DFT results

GaSbSeTe2, sheet by r2SCAN (remark: doubtful) => VBM depth below vacuum 5.3 eV
BiSbTe3, sheet, +3.2% biaxial strain in its plane by LDA => VBM depth below vacuum 5.5 eV